DFT results

Ni5Al in P-62m
functional: PBEsol
C13: 127.2 GPa
C33: 384.9 GPa
C44: 70.11 GPa
largest local magnetic moment (spin contribution): 0.210 Bohr magnetons
ν_H: 0.327
longitudinal sound velocity v_l (polycrystalline): 6.242 km s⁻¹

ZrAuGa in F-43m, (110) surface, 17.6 Å film
functional: r²SCAN
surface energy per unit area: 1.91 J/m2

trigonal H6K2Si(11-20) surface, film 7.9 angstroms in thickness
functional: HISS
calculated E_gap: 2.67 eV

TaRuRhGa in I-4m2, (100) surface, 6.2 Å film
functional: PBEsol
DOS within ~0.2 eV of E_F: 0.904 states/eV per atom